Calculated properties

r2SCAN with semicore states run on amorphous InGaZnO4 of low density (5.24 g/cm³), Zn atom (bonded to 4 O at 1.92 to 2.01 Å), defect-free, quenched sample 3 (remark: such values missed their lab check; a learned potential made the glass) finished: C_Q(⁶⁷Zn) = 39.2 MHz